Relaxed structures from a DFT study of Y on Pt's site at the 1/2⟨110⟩ 60° dislocation in Pt (Fm-3m)

They can include metastable forms and reference structures, such as a clean host or a free molecule. Learned potentials proposed many of the starting structures, and made any amorphous part.

The defect in the dipole's cell (Pt629Y), relaxed in PBEsol with the first 420 atoms held:
630
Lattice="42.2779 0 -0.6929 1.1936 27.1104 0.6847 0 0 8.3149" pbc="T T T"
Pt 24.826 0.915 -0.37
Pt 19.886 1.14 -0.294
Pt 26.504 3.087 -0.287
Pt 14.929 1.365 -0.198
Pt 28.166 5.28 -0.194
Pt 23.306 5.441 -0.23
Pt 25.012 7.633 -0.173
Pt 39.349 7.726 -0.17
Pt 31.406 2.979 -0.138
Pt 41.211 3.319 -0.053
Pt 33.006 5.25 -0.098
Pt 37.839 5.403 -0.083
Pt 29.799 7.508 -0.136
Pt 34.577 7.553 -0.115
Pt 26.667 9.852 -0.117
Pt 36.293 3.096 -0.031
Pt 23.578 12.271 -0.046
Pt 25.168 14.496 0.01
Pt 20.491 14.74 0.061
Pt 22.11 16.962 0.119
Pt 6.497 8.136 0.16
Pt 23.827 19.183 0.162
Pt 19.104 19.406 0.208
Pt 20.867 21.591 0.25
Pt 3.283 10.302 0.276
Pt 22.611 23.738 0.27
Pt 24.325 25.874 0.278
Pt 1.832 7.935 0.397
Pt 19.376 26.111 0.375
Pt 3.902 3.552 0.641
Pt 0.425 5.613 0.55
Pt 2.385 1.282 0.67
Pt 5.384 5.79 0.67
Pt 7.409 1.505 0.841
Pt 22.359 1.022 1.047
Pt 17.409 1.259 1.143
Pt 24.053 3.176 1.091
Pt 12.444 1.446 1.191
Pt 28.954 3.017 1.151
Pt 19.124 3.394 1.151
Pt 9.064 3.68 1.159
Pt 30.59 5.237 1.244
Pt 25.738 5.352 1.16
Pt 20.866 5.542 1.173
Pt 15.929 5.752 1.247
Pt 27.405 7.556 1.227
Pt 22.625 7.728 1.214
Pt 41.734 7.829 1.162
Pt 14.135 3.605 1.255
Pt 35.419 5.313 1.308
Pt 40.266 5.507 1.277
Pt 10.762 5.854 1.346
Pt 32.19 7.507 1.269
Pt 36.963 7.631 1.253
Pt 17.899 7.949 1.26
Pt 13.284 8.148 1.343
Pt 29.034 9.793 1.27
Pt 24.306 9.941 1.27
Pt 19.616 10.17 1.302
Pt 25.925 12.167 1.324
Pt 42.171 1.156 1.377
Pt 38.747 3.204 1.353
Pt 8.763 8.133 1.436
Pt 14.958 10.408 1.369
Pt 21.236 12.392 1.36
Pt 16.558 12.638 1.411
Pt 22.828 14.614 1.423
Pt 2.049 26.11 1.411
Pt 7.009 26.345 1.436
Pt 10.299 10.499 1.458
Pt 11.866 12.784 1.473
Pt 18.149 14.861 1.467
Pt 13.451 15.044 1.499
Pt 8.742 15.061 1.545
Pt 19.773 17.083 1.526
Pt 15.062 17.283 1.539
Pt 10.327 17.362 1.539
Pt 7.154 19.589 1.536
Pt 3.893 21.74 1.505
Pt 8.726 21.892 1.52
Pt 5.439 24.047 1.453
Pt 5.625 10.413 1.583
Pt 7.17 12.741 1.56
Pt 4.032 14.919 1.631
Pt 5.595 17.263 1.58
Pt 21.477 19.298 1.577
Pt 16.719 19.502 1.596
Pt 11.931 19.631 1.558
Pt 23.322 21.483 1.603
Pt 13.566 21.857 1.617
Pt 10.327 24.161 1.561
Pt 4.186 8.041 1.68
Pt 0.937 10.184 1.742
Pt 2.468 12.557 1.679
Pt 18.426 21.693 1.653
Pt 20.14 23.853 1.695
Pt 15.229 24.049 1.711
Pt 21.849 25.993 1.715
Pt 11.971 26.372 1.709
Pt 16.908 26.219 1.792
Pt 2.878 5.714 1.933
Pt 1.406 3.435 2.005
Pt 4.893 1.414 2.082
Pt 6.46 3.672 2.175
Pt 24.826 0.915 2.402
Pt 19.886 1.14 2.478
Pt 9.943 1.492 2.474
Pt 26.504 3.087 2.484
Pt 21.594 3.28 2.498
Pt 23.306 5.441 2.541
Pt 14.929 1.365 2.573
Pt 31.406 2.979 2.634
Pt 16.637 3.508 2.587
Pt 28.166 5.28 2.577
Pt 18.411 5.65 2.59
Pt 8.079 5.824 2.644
Pt 29.799 7.508 2.636
Pt 25.012 7.633 2.599
Pt 39.349 7.726 2.602
Pt 20.252 7.835 2.617
Pt 36.293 3.096 2.741
Pt 41.211 3.319 2.719
Pt 11.615 3.668 2.662
Pt 33.006 5.25 2.674
Pt 37.839 5.403 2.688
Pt 13.394 5.828 2.683
Pt 34.577 7.553 2.657
Pt 15.576 8.061 2.684
Pt 26.667 9.852 2.654
Pt 21.955 10.049 2.667
Pt 17.285 10.295 2.717
Pt 23.578 12.271 2.726
Pt 11.017 8.177 2.773
Pt 12.629 10.482 2.798
Pt 18.898 12.518 2.77
Pt 14.214 12.732 2.826
Pt 25.168 14.496 2.782
Pt 20.491 14.74 2.833
Pt 4.534 26.236 2.789
Pt 6.497 8.136 2.932
Pt 7.97 10.47 2.898
Pt 9.519 12.784 2.899
Pt 15.803 14.967 2.87
Pt 11.096 15.078 2.904
Pt 22.11 16.962 2.891
Pt 17.423 17.193 2.923
Pt 7.96 17.331 2.938
Pt 12.695 17.344 2.923
Pt 23.827 19.183 2.934
Pt 4.767 19.512 2.939
Pt 9.541 19.634 2.925
Pt 6.312 21.83 2.886
Pt 11.142 21.902 2.95
Pt 7.883 24.131 2.87
Pt 9.486 26.403 2.935
Pt 3.283 10.302 3.048
Pt 4.817 12.664 3.001
Pt 6.387 15.004 2.968
Pt 19.104 19.406 2.98
Pt 14.325 19.58 2.967
Pt 20.867 21.591 3.021
Pt 15.994 21.783 3.035
Pt 22.611 23.738 3.042
Pt 12.779 24.121 3.044
Pt 24.325 25.874 3.05
Pt 17.681 23.958 3.103
Pt 19.376 26.111 3.147
Pt 1.832 7.935 3.169
Pt 14.443 26.308 3.173
Pt 0.425 5.613 3.322
Pt 2.385 1.282 3.441
Pt 3.902 3.552 3.412
Pt 5.385 5.79 3.442
Pt 7.409 1.505 3.613
Pt 22.359 1.022 3.818
Pt 17.409 1.259 3.915
Pt 28.954 3.017 3.923
Pt 24.053 3.176 3.863
Pt 19.124 3.394 3.923
Pt 9.064 3.68 3.931
Pt 25.738 5.352 3.931
Pt 20.866 5.543 3.944
Pt 41.734 7.829 3.933
Pt 12.444 1.446 3.963
Pt 14.135 3.605 4.027
Pt 30.59 5.237 4.016
Pt 40.266 5.507 4.048
Pt 15.929 5.752 4.018
Pt 32.19 7.507 4.04
Pt 27.405 7.556 3.998
Pt 36.963 7.631 4.025
Pt 22.625 7.728 3.986
Pt 17.9 7.949 4.032
Pt 29.034 9.793 4.042
Pt 24.306 9.941 4.042
Pt 42.171 1.156 4.149
Pt 38.747 3.204 4.125
Pt 35.419 5.313 4.079
Pt 10.763 5.854 4.118
Pt 13.284 8.148 4.114
Pt 19.616 10.17 4.074
Pt 14.958 10.408 4.14
Pt 25.925 12.167 4.095
Pt 21.236 12.392 4.132
Pt 8.763 8.133 4.208
Pt 10.299 10.499 4.23
Pt 16.558 12.638 4.183
Pt 11.866 12.784 4.245
Pt 22.828 14.614 4.195
Pt 18.149 14.861 4.239
Pt 5.439 24.047 4.225
Pt 2.049 26.11 4.182
Pt 7.009 26.345 4.208
Pt 7.17 12.741 4.331
Pt 13.451 15.044 4.271
Pt 8.742 15.061 4.316
Pt 19.773 17.083 4.298
Pt 15.062 17.283 4.311
Pt 10.327 17.362 4.311
Pt 21.477 19.298 4.349
Pt 7.153 19.589 4.308
Pt 11.931 19.631 4.33
Pt 3.893 21.74 4.277
Pt 8.726 21.892 4.292
Pt 10.327 24.161 4.332
Pt 5.625 10.413 4.355
Pt 2.468 12.557 4.45
Pt 4.032 14.919 4.403
Pt 5.595 17.263 4.352
Pt 16.719 19.502 4.367
Pt 23.322 21.483 4.375
Pt 18.426 21.693 4.425
Pt 13.566 21.857 4.389
Pt 4.186 8.041 4.452
Pt 0.937 10.184 4.514
Pt 20.14 23.853 4.467
Pt 15.229 24.049 4.482
Pt 21.849 25.992 4.487
Pt 11.971 26.372 4.48
Pt 16.908 26.219 4.564
Pt 2.878 5.714 4.705
Pt 1.406 3.435 4.777
Pt 4.894 1.414 4.854
Pt 6.46 3.672 4.947
Pt 24.826 0.915 5.174
Pt 19.886 1.14 5.25
Pt 9.943 1.492 5.246
Pt 14.929 1.365 5.345
Pt 26.504 3.087 5.256
Pt 21.594 3.28 5.27
Pt 28.166 5.28 5.349
Pt 23.306 5.441 5.313
Pt 31.406 2.979 5.406
Pt 16.638 3.508 5.359
Pt 11.615 3.668 5.433
Pt 33.006 5.25 5.445
Pt 18.412 5.65 5.362
Pt 8.079 5.824 5.416
Pt 29.799 7.508 5.408
Pt 25.012 7.633 5.37
Pt 34.577 7.553 5.428
Pt 39.349 7.726 5.373
Pt 20.252 7.835 5.389
Pt 26.667 9.852 5.426
Pt 21.955 10.049 5.439
Pt 36.293 3.096 5.513
Pt 41.211 3.319 5.491
Pt 37.839 5.403 5.46
Pt 13.394 5.828 5.455
Pt 15.576 8.061 5.456
Pt 11.017 8.177 5.545
Pt 17.285 10.295 5.489
Pt 23.578 12.271 5.498
Pt 18.898 12.518 5.542
Pt 12.629 10.482 5.569
Pt 14.214 12.732 5.597
Pt 25.168 14.495 5.554
Pt 20.491 14.74 5.604
Pt 15.803 14.967 5.641
Pt 7.883 24.131 5.642
Pt 4.534 26.236 5.56
Pt 6.497 8.136 5.703
Pt 7.97 10.47 5.67
Pt 9.519 12.784 5.67
Pt 6.387 15.004 5.739
Pt 11.096 15.078 5.675
Pt 22.11 16.962 5.663
Pt 17.423 17.193 5.695
Pt 7.96 17.331 5.71
Pt 12.695 17.344 5.695
Pt 23.827 19.183 5.705
Pt 4.767 19.512 5.711
Pt 9.541 19.634 5.697
Pt 14.325 19.58 5.739
Pt 6.312 21.83 5.658
Pt 11.142 21.902 5.722
Pt 9.486 26.403 5.706
Pt 3.283 10.302 5.819
Pt 4.817 12.664 5.772
Pt 19.104 19.406 5.751
Pt 20.867 21.591 5.793
Pt 15.994 21.783 5.807
Pt 22.61 23.738 5.813
Pt 12.779 24.121 5.815
Pt 24.325 25.874 5.822
Pt 1.832 7.935 5.94
Pt 17.68 23.958 5.875
Pt 19.376 26.111 5.919
Pt 14.443 26.308 5.944
Pt 0.425 5.613 6.093
Pt 2.385 1.282 6.213
Pt 3.902 3.552 6.184
Pt 5.385 5.79 6.213
Pt 7.409 1.505 6.384
Pt 22.359 1.022 6.59
Pt 24.053 3.176 6.634
Pt 17.409 1.259 6.687
Pt 12.444 1.446 6.735
Pt 28.954 3.017 6.695
Pt 19.124 3.394 6.695
Pt 9.064 3.68 6.702
Pt 25.738 5.352 6.703
Pt 20.866 5.543 6.716
Pt 41.734 7.829 6.705
Pt 14.135 3.605 6.798
Pt 30.59 5.237 6.788
Pt 40.266 5.507 6.82
Pt 15.929 5.752 6.79
Pt 32.19 7.507 6.812
Pt 27.405 7.556 6.77
Pt 36.963 7.631 6.797
Pt 22.625 7.728 6.758
Pt 17.9 7.949 6.803
Pt 29.034 9.793 6.814
Pt 24.306 9.941 6.814
Pt 19.616 10.17 6.846
Pt 42.171 1.156 6.921
Pt 38.747 3.204 6.897
Pt 35.419 5.313 6.851
Pt 10.762 5.854 6.889
Pt 13.284 8.148 6.886
Pt 14.958 10.408 6.912
Pt 25.925 12.167 6.867
Pt 21.236 12.392 6.904
Pt 8.763 8.133 6.98
Pt 10.299 10.499 7.002
Pt 16.558 12.638 6.954
Pt 11.866 12.784 7.017
Pt 22.828 14.614 6.966
Pt 18.149 14.861 7.011
Pt 13.451 15.044 7.042
Pt 3.893 21.74 7.048
Pt 5.439 24.047 6.996
Pt 2.049 26.11 6.954
Pt 7.009 26.345 6.979
Pt 5.625 10.413 7.126
Pt 7.17 12.741 7.103
Pt 8.742 15.061 7.088
Pt 19.773 17.083 7.07
Pt 5.595 17.263 7.123
Pt 15.062 17.283 7.083
Pt 10.327 17.362 7.083
Pt 21.477 19.298 7.12
Pt 16.719 19.502 7.139
Pt 7.153 19.589 7.08
Pt 11.931 19.631 7.101
Pt 23.322 21.483 7.147
Pt 8.726 21.892 7.063
Pt 10.327 24.161 7.104
Pt 4.186 8.041 7.224
Pt 2.468 12.557 7.222
Pt 4.032 14.919 7.174
Pt 18.426 21.693 7.196
Pt 13.566 21.857 7.16
Pt 20.14 23.853 7.239
Pt 0.937 10.184 7.286
Pt 15.229 24.049 7.254
Pt 21.849 25.992 7.259
Pt 16.908 26.219 7.336
Pt 11.971 26.372 7.252
Pt 1.406 3.435 7.549
Pt 2.878 5.714 7.477
Pt 4.893 1.414 7.625
Pt 6.46 3.672 7.718
Pt 9.943 1.492 8.018
Pt 21.594 3.28 8.042
Pt 16.637 3.508 8.131
Pt 18.411 5.65 8.134
Pt 11.615 3.668 8.205
Pt 8.079 5.824 8.187
Pt 13.393 5.828 8.227
Pt 20.252 7.835 8.16
Pt 15.576 8.061 8.227
Pt 21.955 10.049 8.211
Pt 11.017 8.177 8.317
Pt 17.285 10.295 8.261
Pt 12.629 10.482 8.341
Pt 18.898 12.518 8.314
Pt 4.533 26.236 8.332
Pt 7.97 10.47 8.442
Pt 14.214 12.732 8.369
Pt 9.519 12.784 8.442
Pt 15.803 14.967 8.413
Pt 11.096 15.078 8.447
Pt 6.312 21.83 8.429
Pt 7.883 24.131 8.414
Pt 4.817 12.664 8.544
Pt 6.387 15.004 8.511
Pt 17.423 17.193 8.467
Pt 7.96 17.331 8.482
Pt 12.695 17.344 8.467
Pt 4.767 19.512 8.483
Pt 9.541 19.634 8.468
Pt 14.325 19.58 8.511
Pt 11.142 21.902 8.493
Pt 9.485 26.403 8.478
Pt 15.994 21.783 8.578
Pt 17.68 23.958 8.647
Pt 12.779 24.121 8.587
Pt 14.443 26.308 8.716
Pt 29.757 0.773 -0.308
Pt 40.86 10.069 -0.26
Pt 42.398 12.436 -0.33
Pt 36.132 9.882 -0.155
Pt 37.694 12.223 -0.201
Pt 39.259 14.573 -0.24
Pt 34.719 0.785 -0.059
Pt 31.404 9.773 -0.115
Pt 28.278 12.09 -0.074
Pt 32.99 12.078 -0.114
Pt 34.565 14.426 -0.121
Pt 36.112 16.769 -0.129
Pt 39.677 1.028 0.014
Pt 29.866 14.342 -0.042
Pt 31.435 16.618 -0.014
Pt 26.769 16.721 0.062
Pt 32.937 18.949 0.076
Pt 28.43 18.979 0.107
Pt 30.746 21.252 0.154
Pt 25.777 21.381 0.191
Pt 27.585 23.538 0.198
Pt 32.593 23.466 0.246
Pt 29.284 25.697 0.248
Pt 36.27 21.377 0.385
Pt 34.284 25.646 0.428
Pt 37.81 23.582 0.695
Pt 39.337 25.85 0.74
Pt 42.795 23.826 0.783
Pt 41.309 21.531 0.861
Pt 27.286 0.835 1.023
Pt 40.047 12.316 1.126
Pt 41.609 14.687 1.074
Pt 39.981 19.194 1.065
Pt 32.24 0.757 1.191
Pt 38.497 9.962 1.186
Pt 35.34 12.14 1.235
Pt 36.914 14.454 1.221
Pt 38.465 16.806 1.181
Pt 33.852 3.009 1.309
Pt 33.77 9.812 1.259
Pt 30.636 12.057 1.295
Pt 32.219 14.353 1.31
Pt 33.775 16.676 1.329
Pt 35.276 19.028 1.332
Pt 37.197 0.901 1.397
Pt 27.516 14.398 1.372
Pt 29.097 16.641 1.412
Pt 24.438 16.836 1.477
Pt 30.666 18.941 1.495
Pt 26.14 19.067 1.525
Pt 33.644 21.297 1.494
Pt 2.397 19.417 1.595
Pt 28.298 21.308 1.553
Pt 30.101 23.479 1.578
Pt 25.095 23.63 1.617
Pt 26.803 25.776 1.636
Pt 0.883 17.06 1.694
Pt 31.783 25.662 1.685
Pt 35.22 23.512 1.756
Pt 36.829 25.717 2.04
Pt 41.831 25.982 2.126
Pt 38.827 21.412 2.188
Pt 40.309 23.691 2.176
Pt 42.327 19.307 2.347
Pt 42.397 12.434 2.442
Pt 29.757 0.781 2.461
Pt 40.859 10.067 2.512
Pt 39.263 14.562 2.534
Pt 40.814 16.933 2.471
Pt 36.13 9.874 2.619
Pt 37.697 12.195 2.576
Pt 36.117 16.729 2.648
Pt 37.592 19.073 2.582
Pt 34.729 0.793 2.714
Pt 31.403 9.778 2.656
Pt 28.28 12.091 2.697
Pt 32.99 12.082 2.658
Pt 29.868 14.347 2.73
Pt 34.566 14.407 2.655
Pt 39.677 1.027 2.784
Pt 31.434 16.631 2.76
Pt 26.764 16.717 2.833
Pt 32.971 19.013 2.798
Pt 2.986 23.942 2.84
Pt 28.405 18.98 2.884
Pt 31.013 21.285 2.894
Pt 1.474 21.644 2.916
Pt 3.236 17.171 3.015
Pt 25.808 21.385 2.96
Pt 27.6 23.545 2.97
Pt 32.676 23.458 2.99
Pt 29.289 25.708 3.017
Pt 1.68 14.808 3.082
Pt 36.2 21.364 3.098
Pt 34.295 25.678 3.2
Pt 37.799 23.557 3.478
Pt 39.335 25.842 3.513
Pt 41.334 21.527 3.624
Pt 42.802 23.829 3.553
Pt 27.288 0.835 3.796
Pt 41.61 14.687 3.847
Pt 39.965 19.19 3.795
Pt 40.048 12.316 3.9
Pt 32.246 0.756 3.969
Pt 33.769 9.813 4.031
Pt 38.497 9.963 3.962
Pt 35.341 12.142 4.011
Pt 36.915 14.464 3.981
Pt 38.462 16.822 3.95
Pt 33.852 3.01 4.082
Pt 30.636 12.058 4.067
Pt 27.516 14.398 4.144
Pt 32.221 14.359 4.083
Pt 33.77 16.69 4.099
Pt 35.266 19.03 4.097
Pt 37.199 0.902 4.168
Pt 29.096 16.643 4.185
Pt 30.668 18.948 4.202
Pt 24.439 16.836 4.251
Pt 26.141 19.067 4.297
Pt 28.315 21.312 4.311
Pt 33.644 21.297 4.35
Pt 30.118 23.487 4.325
Pt 2.395 19.417 4.369
Pt 25.097 23.63 4.385
Pt 31.787 25.675 4.444
Pt 26.804 25.778 4.408
Pt 0.883 17.06 4.469
Pt 35.188 23.534 4.527
Pt 36.834 25.713 4.811
Pt 40.349 23.712 4.941
Pt 41.844 25.992 4.896
Pt 38.922 21.422 4.953
Pt 42.303 19.31 5.121
Pt 29.759 0.777 5.235
Pt 42.398 12.436 5.215
Pt 40.809 16.945 5.241
Pt 40.86 10.069 5.285
Pt 39.259 14.576 5.305
Pt 37.609 19.104 5.326
Pt 31.404 9.774 5.427
Pt 36.132 9.882 5.391
Pt 32.99 12.081 5.429
Pt 37.694 12.223 5.35
Pt 34.565 14.429 5.427
Pt 36.107 16.782 5.426
Pt 34.726 0.788 5.486
Pt 28.277 12.089 5.468
Pt 29.866 14.343 5.501
Pt 31.433 16.625 5.534
Pt 32.935 18.967 5.543
Pt 39.679 1.031 5.557
Pt 26.768 16.721 5.606
Pt 30.789 21.257 5.646
Pt 2.99 23.943 5.611
Pt 28.431 18.982 5.655
Pt 25.781 21.382 5.728
Pt 1.478 21.641 5.69
Pt 27.591 23.541 5.736
Pt 32.611 23.482 5.737
Pt 3.236 17.17 5.787
Pt 36.358 21.501 5.765
Pt 29.289 25.702 5.786
Pt 1.68 14.808 5.854
Pt 34.3 25.654 5.991
Pt 37.87 23.612 6.262
Pt 42.807 23.828 6.327
Pt 39.352 25.862 6.287
Pt 41.328 21.528 6.411
Pt 27.289 0.831 6.567
Pt 41.608 14.691 6.618
Pt 39.938 19.201 6.585
Pt 32.239 0.749 6.738
Pt 38.497 9.968 6.732
Pt 40.048 12.322 6.67
Pt 38.462 16.835 6.716
Pt 33.77 9.812 6.802
Pt 30.631 12.047 6.838
Pt 35.34 12.155 6.78
Pt 36.908 14.506 6.756
Pt 37.189 0.896 6.941
Pt 33.851 3.008 6.854
Pt 32.211 14.334 6.852
Pt 27.515 14.398 6.915
Pt 33.773 16.704 6.871
Y 35.249 19.289 6.889
Pt 29.1 16.643 6.956
Pt 24.441 16.837 7.022
Pt 30.706 18.937 7.004
Pt 26.143 19.066 7.067
Pt 2.393 19.417 7.14
Pt 28.242 21.302 7.085
Pt 33.161 21.298 7.088
Pt 30.087 23.475 7.104
Pt 0.881 17.062 7.239
Pt 25.092 23.629 7.158
Pt 31.772 25.661 7.223
Pt 26.802 25.774 7.179
Pt 35.132 23.403 7.299
Pt 36.795 25.695 7.58
Pt 38.829 21.419 7.728
Pt 40.331 23.699 7.722
Pt 41.839 25.987 7.67
Pt 42.304 19.312 7.888
Pt 40.809 16.945 8.013
Pt 37.64 19.053 8.141
Pt 2.988 23.942 8.384
Pt 1.473 21.641 8.463
Pt 1.68 14.809 8.625
Pt 3.236 17.17 8.558
